{"formula": "IrScSi₃", "sg": "I4mm", "xc": "PET-OMat-S (machine-learned potential)", "lowest ω_opt(Γ) (< 0 if imaginary) [cm^-1]": 107.7}
{"formula": "ordered AlP₀.₅As₀.₅", "sg": "P-4m2", "xc": "CHGNet 0.3.0 (machine-learned potential)", "lowest ω_opt(Γ) (< 0 if imaginary) [cm^-1]": 15.22}
{"formula": "CuCa2GaTe4", "sg": "I-42m", "xc": "MACE-MPA-0 (machine-learned potential)", "lowest ω_opt(Γ) (< 0 if imaginary) [cm^-1]": 38.36}
{"formula": "BaH₄Ti", "sg": "R-3m", "xc": "r²SCAN", "lowest ω_opt(Γ) (< 0 if imaginary) [cm^-1]": 91.90}
{"formula": "Cd₆HgTe₇", "sg": "I-4m2", "xc": "MACE-MPA-0 (machine-learned potential)", "lowest ω_opt(Γ) (< 0 if imaginary) [cm^-1]": 21.28}
{"formula": "Bi₂FeTa₆", "sg": "P-62m", "xc": "MACE-MPA-0 (machine-learned potential)", "lowest ω_opt(Γ) (< 0 if imaginary) [cm^-1]": 36.44}
{"formula": "Ga₂La₄O", "sg": "I4/mmm", "xc": "PBEsol", "lowest ω_opt(Γ) (< 0 if imaginary) [cm^-1]": 24.48}
{"formula": "Ga₂PdPtZr₂", "sg": "P-6m2", "xc": "PBEsol", "lowest ω_opt(Γ) (< 0 if imaginary) [cm^-1]": 74.11}
{"formula": "Mo₂S₂Se₄Sn", "sg": "P3m1", "xc": "r2SCAN+rVV10", "lowest ω_opt(Γ) (< 0 if imaginary) [cm^-1]": -52.53}
{"formula": "ordered In₀.₈Al₀.₂Sb₀.₈As₀.₂", "sg": "I-4m2", "xc": "MACE-MPA-0 (machine-learned potential)", "lowest ω_opt(Γ) (< 0 if imaginary) [cm^-1]": 37.92}
{"formula": "ordered Ga₀.₅Al₀.₅As₀.₂₅Sb₀.₇₅", "sg": "C2", "xc": "PBEsol", "lowest ω_opt(Γ) (< 0 if imaginary) [cm^-1]": 59.50}
{"formula": "Cu7In", "sg": "Fm-3m", "xc": "PET-OMAD-S (machine-learned potential)", "lowest ω_opt(Γ) (< 0 if imaginary) [cm^-1]": 81.74}
{"formula": "AlLaPd", "sg": "C2/m", "xc": "PBEsol", "lowest ω_opt(Γ) (< 0 if imaginary) [cm^-1]": 70.14}
{"formula": "Ba₂O₆TaTi", "sg": "Fm-3m", "xc": "PBEsol", "lowest ω_opt(Γ) (< 0 if imaginary) [cm^-1]": 123.1, "reflectance (589 nm) [%]": 7.488, "real part of the complex refractive index at 589 nm": 1.748, "Im(ñ) at 589 nm": 0.077, "real part of the complex refractive index at 193 nm": 2.052, "Im(ñ) at 193 nm": 0.919}
{"formula": "Ca₆F₆O₂S", "sg": "P-31m", "xc": "HSE06+D3(BJ)", "lowest ω_opt(Γ) (< 0 if imaginary) [cm^-1]": 81.52}
{"formula": "CaI₄Na₂", "sg": "C2/m", "xc": "PBEsol", "lowest ω_opt(Γ) (< 0 if imaginary) [cm^-1]": 19.62}
{"formula": "Mg2ScPd3", "sg": "P4/mmm", "xc": "r²SCAN", "lowest ω_opt(Γ) (< 0 if imaginary) [cm^-1]": 87.39}
{"formula": "GeO₃Si", "sg": "P2/c", "xc": "PBEsol", "lowest ω_opt(Γ) (< 0 if imaginary) [cm^-1]": 35.23, "direction-averaged optical dielectric constant": 3.481, "n_avg (long-wavelength limit, mean over directions)": 1.866}
{"formula": "Ag₄As₂Hg", "sg": "R-3m", "xc": "PET-OMat-S (machine-learned potential)", "lowest ω_opt(Γ) (< 0 if imaginary) [cm^-1]": 21.66}
{"formula": "Co₂FeNi₉", "sg": "P4/mmm", "xc": "r²SCAN", "lowest ω_opt(Γ) (< 0 if imaginary) [cm^-1]": 111.3}
{"formula": "C₁₀H₂I₂O₂S₂", "sg": "P2₁/c", "case": "at p = 6 GPa", "xc": "rVV10", "lowest ω_opt(Γ) (< 0 if imaginary) [cm^-1]": 11.27}
{"formula": "Ir6Al5Si", "sg": "Cmmm", "xc": "PBEsol", "lowest ω_opt(Γ) (< 0 if imaginary) [cm^-1]": 64.87}
{"formula": "Rb2KNaCu2P2", "sg": "Pm", "xc": "PET-OMat-S (machine-learned potential)", "lowest ω_opt(Γ) (< 0 if imaginary) [cm^-1]": 58.11}
{"formula": "SbGaO3", "sg": "P4mm", "xc": "MACE-MPA-0+D3(BJ) (machine-learned potential)", "lowest ω_opt(Γ) (< 0 if imaginary) [cm^-1]": -113.7}
{"formula": "HfTiW2Si2", "sg": "Amm2", "xc": "MACE-MPA-0 (machine-learned potential)", "lowest ω_opt(Γ) (< 0 if imaginary) [cm^-1]": 72.62}
{"formula": "AgCrLiO₄", "sg": "I-4", "xc": "MACE-MPA-0 (machine-learned potential)", "lowest ω_opt(Γ) (< 0 if imaginary) [cm^-1]": 67.22}
{"formula": "Al₂CoFe", "sg": "P4/mmm", "xc": "EAM (force field)", "lowest ω_opt(Γ) (< 0 if imaginary) [cm^-1]": 163.1}
{"formula": "Ta2MoGa2", "sg": "P4/mbm", "xc": "PET-OMAD-S (machine-learned potential)", "lowest ω_opt(Γ) (< 0 if imaginary) [cm^-1]": 65.70}
{"formula": "Al₄As₂NP", "sg": "P3m1", "xc": "PET-OMAD-S (machine-learned potential)", "lowest ω_opt(Γ) (< 0 if imaginary) [cm^-1]": 52.37}
{"formula": "Cd5Hg2S7", "sg": "R3m", "xc": "Stillinger-Weber (force field)", "lowest ω_opt(Γ) (< 0 if imaginary) [cm^-1]": 32.13}
{"formula": "Co₅Pd₄", "sg": "I4/mmm", "xc": "PET-OMat-S (machine-learned potential)", "lowest ω_opt(Γ) (< 0 if imaginary) [cm^-1]": 98.02}
{"formula": "Pt₇Rh₂", "sg": "P-31m", "xc": "SevenNet-0 (machine-learned potential)", "lowest ω_opt(Γ) (< 0 if imaginary) [cm^-1]": 44.89}